Calculated properties

| Compound | System | Theory | Remark | C_Q (e²qQ/h) of ⁷¹Ga [MHz] |
|---|---|---|---|---|
| amorphous InGaZnO4 (cooled at 3 K/ps) | Ga atom (bonded to 6 O; 4.00 Å from the defect) at an O vacancy (charge +2; the missing O was bonded to 2 In, 1 Ga and 1 Zn; nearest metals In at 2.0 Å, Zn at 2.1 Å, Ga at 2.3 Å, In at 2.8 Å and In at 2.8 Å) | HSE06 on r2SCAN geometries | such values missed their lab check; a learned potential made the glass; includes a lasting rearrangement of the glass | -14.4 |